Calculations on a (110)-oriented AlGa₂Sr surface (space group Pnma, #62) (9.1 Å thin film) with PBEsol yield a work function of 3.55 eV.

With r²SCAN, we obtain for Na3Cu3P2Se8 (space group P1) a formation energy of -0.53 eV/atom.

Calculations on a neutral Cs-on-Au antisite in Cs2AuCuSe2 (space group C2/m) (36-atom cell) with PBEsol yield a mean outward shift of the defect site's first shell of neighbours of 0.156 Å and a largest shift of a host atom of 0.983 Å.

With MS1, we obtain for a neutral Al monovacancy (site 1 of 3) in Al₅InAs₆ (space group R3, #146) (24-atom cell, chemical potentials of the pure elements) (remark: doubtful: it includes the strain energy of another functional's geometry) a formation energy of 4.46 eV.

Calculations on a (112̄0)-oriented SnAgLu surface (space group P6₃mc, #186) (9.2 Å thin film) with r2SCAN+SOC (remark: doubtful: it includes the strain energy of another functional's geometry) yield a surface energy of 1.22 J/m2.

With HSE06, we obtain for P substituting for Se (next to 2 Ca and 4 La) in CaLa3Se4 (space group Cmmm) (1 in 16) a density of states within about 0.4 eV of the Fermi level of 0.389 states/eV per atom.

With PBEsol, we obtain for a (100)-oriented Mn₂ZrP₂ surface (space group I4/mmm, #139) (7.6 Å thin film) (remark: doubtful) a work function of 4.51 eV.

Calculations on In4AlPAs4 (space group I-4m2) with PBEsol yield a bulk modulus of 61 GPa.

With PBEsol, we obtain for a neutral La-on-Ca antisite in CaLa3Pt2 (space group Pmc21) (24-atom cell, from the pure elements) a formation energy of -0.10 eV.

Calculations on a (010)-oriented OsK₂Cs₂O₄ surface (space group C2/m, #12) (9.6 Å thin film) with HISS yield a calculated band gap of 1.89 eV.

Calculations on neutral vanadium on the Si site (9-fold site) in VTaSi (space group P6̄2m, #189) (27-atom cell, chemical potentials of the pure elements) with MACE-MPA-0 (machine-learned potential) yield a formation energy of 2.96 eV.

With r2SCAN+rVV10, we obtain for a neutral S vacancy (site 1 of 4) in KCr5S8 (space group C2/m) (28-atom cell, from the pure elements) (remark: not the ground state; doubtful: it includes the strain energy of another functional's geometry) a formation energy of 3.50 eV.